Calculated properties

crystal, case, functional, remark, result
a-In-Zn-O (In:Zn = 1:5) containing an O_i defect, "at a site where it rests at charge 0 as a peroxide ion, with O bonded to In at 2.16 Å, In at 2.21 Å, and O bonded to Zn at 1.97 Å, Zn at 2.00 Å, Fermi level at the conduction band minimum, against ½O2", r2SCAN meta-GGA, "a learned potential made the glass; not checked against measurements, and a related check on crystals missed; a single hole may be bound too weakly; one site in one model; a lower form of another sort isn't counted", energy of formation for charge state -1 0.04 eV
N atom adsorbed on Mo(110) at an O precoverage of 10.7 nm⁻², slab cell with a surface area of 1.12 nm², optB88-vdW//rev-vdW-DF2, "the same calculation in rev-vdW-DF2 missed its lab check on clean surfaces; the layer rearranges into a higher form than its reference, and a lower one may exist; the layer has a lower arrangement that the search missed", "E_f (vs. NH3(g), H2(g)) -0.69 eV; change in E_ads with respect to the pristine surface (positive = less strongly bound) 0.32 eV"
Ir(111) with adsorbed Ir(CH2CHCH2)2(CH2CHCH), -, optB88-vdW//rev-vdW-DF2, the same calculation in rev-vdW-DF2 missed its lab check, formation energy referenced to solid Ir and gas-phase CH4 and H2 7.18 eV
CH3C(CH)CH3 adsorbed on Rh(111), -, optB88-vdW//rev-vdW-DF2, the same calculation in rev-vdW-DF2 missed its lab check, "E_f (vs. CH4(g), H2(g)) 2.44 eV"
Y on Hf's site near the interface of monoclinic HfO2(001) on amorphous SiO2, "0.9 Å into the monoclinic HfO2 from interface 2, at a site bonded to 7 O, Fermi level at the VBM of monoclinic HfO2, against hcp Y and hcp Hf", r2SCAN meta-GGA, one site in one model; not checked against measurements, formation energy for a defect charge of +1 1.71 eV; formation energy for a defect charge of 0 2.26 eV; formation energy for a defect charge of -1 3.07 eV
Ru(cyclo[CH2CHCHCHCHCH])(PhEt) adsorbed on Ru(10-15), PhEt: ethylbenzene, optB88-vdW//rev-vdW-DF2, "the same calculation in rev-vdW-DF2 missed its lab check; some starts fell apart, so it may be short-lived", formation energy referenced to solid Ru and gas-phase CH4 and H2 9.71 eV
adsorbed CHOH on the Al-terminated γ-TiAl(110) surface, -, optB88-vdW//rev-vdW-DF2, "the same calculation in rev-vdW-DF2 missed its lab check; some starts fell apart, so it may be short-lived", "formation energy (gas-phase references: CH4, H2O, H2) 1.49 eV"
V_N defect in the interface region of Al2O3 on GaN(0001), "3.5 Å into the GaN from interface 2, the N face, (000-1), of GaN against Al2O3, at a site bonded to 4 Ga, Fermi level at the VBM of GaN, against N2 molecules", HSE06 hybrid DFT, one site in one model; not checked against measurements, formation energy for a defect charge of +2 0.26 eV; formation energy for a defect charge of +1 0.86 eV; formation energy for a defect charge of 0 3.95 eV; formation energy for a defect charge of -1 7.02 eV
MoBr adsorbate on a tetragonal MoSi2(112) slab with Si termination and a pre-existing O adlayer of 12.1 atoms nm⁻², slab cell with a surface area of 1.24 nm², r2SCAN+rVV10//rev-vdW-DF2, "the same calculation in rev-vdW-DF2 missed its lab check on clean surfaces; the surface itself rearranges; the layer rearranges into a higher form than its reference, and a lower one may exist; the layer has a lower arrangement that the search missed; may include a further rebuilding of the surface", formation energy referenced to solid Mo and gas-phase HBr and H2 -0.44 eV; change in E_ads with respect to the pristine surface (positive = less strongly bound) 1.30 eV
Co(tmeda) adsorbed on Si-terminated CoSi2(111), tmeda: tetramethylethylenediamine, r2SCAN+rVV10//rev-vdW-DF2, the same calculation in rev-vdW-DF2 missed its lab check, "formation energy relative to Co(s), CH4(g), NH3(g) and H2(g) 4.39 eV"
adsorbed RuCl on Al-terminated RuAl(100) carrying 5.6 pre-adsorbed I per nm², slab cell with a surface area of 1.07 nm², optB88-vdW//rev-vdW-DF2, the same calculation in rev-vdW-DF2 missed its lab check on clean surfaces, formation energy referenced to solid Ru and gas-phase HCl and H2 0.08 eV; change in E_ads with respect to the pristine surface (positive = less strongly bound) 0.76 eV
O-site H (H_O) in a low-density amorphous InGaZnO4 model (5.53 g/cm³), "site mean, E_F set to the CBM, μ values = ½E(O2) and ½E(H2)", HSE06 hybrid DFT, a learned potential made the glass; not checked against measurements, energy of formation for charge state +1 3.06 eV
an interstitial N2 molecule in amorphous In-Ga-Zn oxide (In:Ga:Zn = 2:2:1), "at a site beside a void where it rests at charge 0 as an N2 molecule, with N bonded to no metal, and N bonded to no metal, Fermi level at the conduction band minimum, against N2 gas", HISS, a learned potential made the glass; not checked against measurements; without dispersion; one site in one model, energy of formation for charge state 0 1.34 eV
Ni(CH3N(CH2)CH2CH2N(CH3)CH3)Cl2 adsorbed on Ni/Si-terminated NiSi(111), -, r2SCAN+rVV10//rev-vdW-DF2, "the same calculation in rev-vdW-DF2 missed its lab check; some starts fell apart, so it may be short-lived", "formation energy E_f with respect to solid nickel and gaseous CH4, NH3, HCl and H2 2.08 eV"
Ni(111) with adsorbed ZnCl, -, RPBE//rev-vdW-DF2, the same calculation in rev-vdW-DF2 missed its lab check, formation energy referenced to solid Zn and gas-phase HCl and H2 -1.43 eV
Co(0001) with adsorbed Al(CH3)3Cl, -, optB88-vdW//rev-vdW-DF2, "the same calculation in rev-vdW-DF2 missed its lab check; a bond is so stretched that an adsorbate may be little more than its pieces; some starts fell apart, so it may be short-lived", "formation energy relative to Al(s), CH4(g), HCl(g) and H2(g) -0.83 eV"
a-In-Ga-O (In:Ga = 3:1) containing an O_i defect, "at a site where it rests at charge 0 as a peroxide ion, with O bonded to In at 2.16 Å, In at 2.25 Å, In at 2.45 Å, and O bonded to Ga at 2.01 Å, In at 2.10 Å, Fermi level at the conduction band minimum, against ½O2", r2SCAN meta-GGA, "a learned potential made the glass; not checked against measurements, and a related check on crystals missed; a single hole may be bound too weakly; one site in one model; a lower form of another sort isn't counted", energy of formation for charge state -1 0.61 eV
Ta(HI)N adsorbed on N-terminated ε-TaN(10-11), -, rev-vdW-DF2, this method missed its lab check, "formation energy relative to Ta(s), HI(g), NH3(g) and H2(g) -1.19 eV"
O-vacancy defect in a-In-Ga-Zn-O of metal composition In:Ga:Zn = 2:3:1 (atomic), "averaged over sites, E_F = CBM, ½O2 reference", r2SCAN meta-GGA, a learned potential made the glass; not checked against measurements, energy of formation for charge state +2 3.19 eV
Al(N(CH3)2)(CH3) on the Al-terminated Al3Ti(110) surface, -, r2SCAN+rVV10//rev-vdW-DF2, the same calculation in rev-vdW-DF2 missed its lab check, "formation energy relative to Al(s), CH4(g), NH3(g) and H2(g) 0.70 eV"
Hf(NH2)I2 adsorbed on the Hf/N termination of HfN(100), -, optB88-vdW//rev-vdW-DF2, the same calculation in rev-vdW-DF2 missed its lab check, "formation energy relative to Hf(s), HI(g), NH3(g) and H2(g) -6.28 eV"
a-In-Zn-O (In:Zn = 1:2) containing an O_i defect, "at a site where it rests at charge 0 as a peroxide ion, with O bonded to Zn at 1.99 Å, In at 2.13 Å, Zn at 2.45 Å, and O bonded to Zn at 2.08 Å, In at 2.30 Å, In at 2.31 Å, Fermi level at the conduction band minimum, against ½O2", r2SCAN meta-GGA, "a learned potential made the glass; not checked against measurements, and a related check on crystals missed; one site in one model; includes a lasting rearrangement of the glass", energy of formation for charge state -2 -0.56 eV
an interstitial O2 molecule in amorphous In-Ga-Zn oxide (In:Ga:Zn = 3:2:1), "at a site beside a void where it rests at charge 0 as a triplet O2 molecule, with O bonded to no metal, and O bonded to no metal, Fermi level at the conduction band minimum, against O2 gas", HSE06 (relaxed in HSE06), "a learned potential made the glass; not checked against measurements, and a related check on crystals missed; without dispersion; one site in one model", energy of formation for charge state 0 0.45 eV; energy of formation for charge state -1 0.64 eV
SiH2I adsorbed on Si-terminated PtSi(011) (axes b < a < c) precovered with 3.8 CH2CHCH2 per nm², 1.58 nm² cell, rev-vdW-DF2, this method missed its lab check on clean surfaces, "formation energy (gas-phase references: SiH4, HI, H2) -1.30 eV; change in E_ads with respect to the pristine surface (positive = less strongly bound) 0.49 eV"